First-principles data

Task: estimate the rev-vdW-DF2 result for O(ads) on Ru(10-15).
Answer: shortest bond from adsorbate O to surface Ru 1.89 Å